{"compound": "W2MoTa3C3", "space_group": "P3m1", "method": "MACE-MPA-0 (machine-learned potential)", "V/N [Å³/atom]": 13}
{"compound": "Nb3Ti3Ge4", "space_group": "Amm2", "method": "GGA-PBEsol", "enthalpy of formation [eV atom⁻¹]": -0.7}
{"compound": "TaPd3TeSe7", "space_group": "Pm", "system": "[001] axis strained uniaxially by -1.2%", "method": "r2SCAN+D3(BJ)", "N(E) within ~0.4 eV of E_F [states/eV per atom]": 0.396}
{"compound": "NaCaLuF6", "space_group": "P3", "method": "WC", "enthalpy of formation [eV atom⁻¹]": -3.9}